Calculated properties

compound	system	method	remark	XPS chemical shift of Zr 3d5/2 from the substrate component [eV]
hydroxylated monoclinic ZrO2(-111) surface (4.5 bridging OH/nm²)	surface Zr atom (bonded to 6 O, and to N of the adsorbate; 1.1 Å below the adsorbate-free surface's top heavy atom) beside the adsorbed product of the step O-H* + Ta(NtBu)(NEt2)3 → O-Ta(NtBu)(NEt2)2* + HNEt2, coverage 0.75 per nm²	HSE06 ΔSCF on r2SCAN+rVV10 geometries	its lab check passed, but had no case like this; the product may have lower forms; less sure for a transition metal in a compound	0.02